DFT results

At the GGA-PBEsol level, Mo5 adsorbed on NH₂-terminated α-cristobalite SiO₂(101) with 4.9 groups per nm² (unreacted with the surface) (remark: the same calculation in r2SCAN+rVV10 missed its lab check; may include a change of the surface itself; rests on an intact structure that is metastable against reacting with the surface; the surface is metastable, as it has a lower form) shows an energy of the heaped or upright form less the flat-lying form of -1.57 eV.
At the r2SCAN+rVV10 level, a 6-atom Ti cluster on bare TiN(100) (unreacted with the surface) (remark: this method missed its lab check; a larger cell may hold a lower, longer shape; its magnetic state differs between methods) shows an energy of the heaped or upright form less the flat-lying form of 0.96 eV.
At the HSE06+D3(BJ)//r2SCAN+rVV10 level, Rh_4 cluster on the clean MgO(100) surface (unreacted with the surface) (remark: the same calculation in r2SCAN+rVV10 missed its lab check) shows an energy of the heaped or upright form less the flat-lying form of 0.03 eV.
According to RPBE, a 6-atom Cu cluster on bare RuO2(110) (unreacted with the surface) (remark: the same calculation in r2SCAN+rVV10 missed its lab check; the slab's magnetism may be an artefact) has an energy of the heaped or upright form less the flat-lying form of -0.42 eV.
According to HSE06+D3(BJ)//r2SCAN+rVV10, a 6-atom Ni cluster on monolayer MoS2 (unreacted with the surface) (remark: the same calculation in r2SCAN+rVV10 missed its lab check) has an energy of the heaped or upright form less the flat-lying form of 0.20 eV.
According to GGA-PBEsol, 6-atom Ta cluster on the clean buckled-dimer Si(100)-p(2×2) surface (unreacted with the surface) (remark: the same calculation in r2SCAN+rVV10 missed its lab check; an atom lies within the surface; a larger cell may hold a lower, longer shape; rests on an intact structure that is metastable against reacting with the surface; the flat form isn't level) has an energy of the heaped or upright form less the flat-lying form of 0.31 eV.
According to RPBE, a 4-atom Ta cluster on bare θ-TaN(0001), ending in Ta (unreacted with the surface) (remark: the same calculation in r2SCAN+rVV10 missed its lab check) has an energy of the heaped or upright form less the flat-lying form of 1.44 eV.
At the r2SCAN+rVV10 level, In_3 on monolayer h-BN (unreacted with the surface) (remark: this method missed its lab check) shows an energy of the heaped or upright form less the flat-lying form of 0.12 eV.
According to r2SCAN+rVV10, a 4-atom Mo cluster on bare α-Al2O3(0001) (unreacted with the surface) (remark: this method missed its lab check; the flat form isn't level) has an energy of the heaped or upright form less the flat-lying form of -0.10 eV.
According to GGA-PBEsol, a 3-atom aluminum cluster on the bare (0001) face of β-Si₃N₄ (unreacted with the surface) (remark: the same calculation in r2SCAN+rVV10 missed its lab check; the surface is metastable, as it has a lower form) has an energy of the heaped or upright form less the flat-lying form of 2.70 eV.
At the RPBE level, 5-atom copper cluster on the (110) surface of tantalum (unreacted with the surface) (remark: the same calculation in r2SCAN+rVV10 missed its lab check) shows an energy of the heaped or upright form less the flat-lying form of 0.91 eV.
At the GGA-PBEsol level, an adsorbed molybdenum cluster of 3 atoms on single-layer MoSe₂ (unreacted with the surface) (remark: the same calculation in r2SCAN+rVV10 missed its lab check; rests on an intact structure that is metastable against reacting with the surface; the flat form isn't level) shows an energy of the heaped or upright form less the flat-lying form of 0.14 eV.